Task: estimate the PBEsol result for CaIr₂Si₂ (space group I4/mmm, No. 139).
Answer: phonon-limited resistivity at 300 K along the best direction 8.90 μΩ cm, ratio of the highest to the lowest resistivity by direction 1.53, phonon-limited resistivity at 77 K by Ziman's formula 1.46 μΩ cm, rise of the phonon-limited resistivity with temperature at 300 K 0.39 % per K, Drude lifetime of the electrons at 300 K 20.9 fs and plasma energy in PBEsol 4.50 eV